Ti2ZrC3 (space group I4/mmm); DFT (LDA); theoretical band-gap energy: 0.00 eV
ordered PtGe0.375Si0.625 (space group Pm), under biaxial strain of +0.5% in the (001) plane; DFT-PBEsol; lattice parameter along the a axis: 5.692 Å; lattice parameter b: 3.643 Å; lattice parameter c: 11.95 Å; D_calc: 12.86 g/cm³; mean nearest-neighbour distance: 2.448 Å; distance from germanium to the closest atom in its first coordination shell: 2.489 Å